Compound	Space group	Functional	Result	observed
barium metaantimonate (BaSb2O6)	P-31m, trigonal	DFT-r2SCAN	density 5.54 g/cm^3; energy above the convex hull of competing phases -156 meV atom⁻¹	-
rubidium hexachloroplumbate(IV) (Rb2PbCl6)	Fm-3m, cubic	r²SCAN+U	density 3.60 g/cm^3; energy above the convex hull of competing phases -48 meV atom⁻¹	-
HgInAlTe4	I-4, tetragonal	DFT-r2SCAN	density 5.88 g/cm^3; energy above the convex hull of competing phases -2 meV atom⁻¹; crystal binding energy relative to isolated atoms 2.67 eV/atom	-
U5ON4	P-1, triclinic	DFT-r2SCAN	density 14.25 g/cm^3; energy above the convex hull of competing phases 18 meV atom⁻¹; crystal binding energy relative to isolated atoms 6.68 eV/atom; DOS at EF 0.63 per eV per atom	-
arsenenic acid (HAsO3)	Cm, monoclinic	DFT-r2SCAN	density 4.24 g/cm^3; energy above the convex hull of competing phases 41 meV atom⁻¹; crystal binding energy relative to isolated atoms 3.88 eV/atom	-
HfZr4Sb4	P-31m	DFT-r2SCAN	density 8.59 g/cm^3; crystal binding energy relative to isolated atoms 5.09 eV/atom; DOS at EF 0.70 per eV per atom	-
Sr12(O2)13	P-1, triclinic	DFT-r2SCAN	density 4.37 g/cm^3	-
NaGeB6P	Amm2, orthorhombic	DFT-r2SCAN	density 2.82 g/cm^3; energy above the convex hull of competing phases 240 meV atom⁻¹; crystal binding energy relative to isolated atoms 5.11 eV/atom; DOS at EF 0.01 per eV per atom	-
LiTlCu2O4	P4_2/mmc, tetragonal	DFT-r2SCAN	density 7.65 g/cm^3; energy above the convex hull of competing phases 107 meV atom⁻¹; crystal binding energy relative to isolated atoms 3.76 eV/atom; DOS at EF 0.23 per eV per atom	-
Ba2BiTaO6	R-3	DFT-r2SCAN	density 8.00 g/cm^3; energy above the convex hull of competing phases 10 meV atom⁻¹; crystal binding energy relative to isolated atoms 5.91 eV/atom	-
UTaN3	Cmcm	DFT-r2SCAN	density 12.72 g/cm^3; crystal binding energy relative to isolated atoms 7.06 eV/atom	-
Mn4Fe3Nb3O20	Cmmm, orthorhombic	r²SCAN+U	density 5.27 g/cm^3	-
Cs2Ca(O2)2	I4_1/amd, tetragonal	DFT-r2SCAN	density 4.56 g/cm^3; energy above the convex hull of competing phases 205 meV atom⁻¹; crystal binding energy relative to isolated atoms 3.55 eV/atom	-
La2FeVO6	P2_1/c, monoclinic	r²SCAN+U	density 6.54 g/cm^3; energy above the convex hull of competing phases 7 meV atom⁻¹	-
Gd2CSe	P6_3/mmc, hexagonal	DFT-PBE	density 7.96 g/cm^3; energy above the convex hull of competing phases 19 meV atom⁻¹; crystal binding energy relative to isolated atoms 5.56 eV/atom; DOS at EF 0.06 per eV per atom	-
NaCuSe	P6_3/mmc, hexagonal	DFT-r2SCAN	density 4.60 g/cm^3; crystal binding energy relative to isolated atoms 3.23 eV/atom	-
VReO6	P2_1, monoclinic	r²SCAN+rVV10	density 5.83 g/cm^3; energy above the convex hull of competing phases 3 meV atom⁻¹; crystal binding energy relative to isolated atoms 5.77 eV/atom	-
Tl2ReCl6	Fm-3m, cubic	r²SCAN+rVV10	density 5.81 g/cm^3; energy above the convex hull of competing phases -121 meV atom⁻¹; crystal binding energy relative to isolated atoms 3.45 eV/atom	-
strontium magnesium tetrafluoride (SrMgF4)	Cmc2_1, orthorhombic	r²SCAN+rVV10	density 3.98 g/cm^3; energy above the convex hull of competing phases 16 meV atom⁻¹; crystal binding energy relative to isolated atoms 5.28 eV/atom	SrMgF4 (Cmcm): density 3.9 g/cm³ (X-ray density, X-ray powder diffraction)
TlTaCl6	P-31c, trigonal	DFT-PBE	density 3.19 g/cm^3; energy above the convex hull of competing phases 5 meV atom⁻¹; crystal binding energy relative to isolated atoms 3.70 eV/atom	-
ZrCuSiAs-type SrFeAsF	-	DFT-r2SCAN	density 5.37 g/cm^3; energy above the convex hull of competing phases -41 meV atom⁻¹; crystal binding energy relative to isolated atoms 4.59 eV/atom	-
NaAuSe2	P2_1/c, monoclinic	r²SCAN+rVV10	density 6.66 g/cm^3; energy above the convex hull of competing phases -45 meV atom⁻¹; crystal binding energy relative to isolated atoms 3.17 eV/atom	-
TlFeO2	Ima2	r²SCAN+U+rVV10	density 7.64 g/cm^3; energy above the convex hull of competing phases 0 meV atom⁻¹	-
Hg3TeI4	R3m, rhombohedral	DFT-PBE	density 4.01 g/cm^3; energy above the convex hull of competing phases 69 meV atom⁻¹; crystal binding energy relative to isolated atoms 1.24 eV/atom	Hg3TeI4 (cubic, F-43m): density 7.03 g/cm³ (experimental; cation-deficient cell Hg2.48Te0.8I3.2)